DFT results

Zn6Ag6Sr (C2/m), Zn_Ag (q = 0) defect (site 2 of 3), calculated in a cell of 26 atoms
functional: DFT (PBEsol)
mean density of states in a window of roughly ±0.4 eV centred on EF: 0.317 states/eV per atom

GaZn3Pd4Ba2 (P-4m2)
functional: HSE06 hybrid DFT
mean density of states in a window of roughly ±0.4 eV centred on EF: 0.370 states/eV per atom

Cu3AsS2Se2 (Fmm2), Sb substituting for As, 1 in 4
functional: DFT (PBEsol)
mean density of states in a window of roughly ±0.4 eV centred on EF: 0.367 states/eV per atom

NiPdSb4 (P21/c)
functional: r2SCAN+rVV10
mean density of states in a window of roughly ±0.4 eV centred on EF: 0.355 states/eV per atom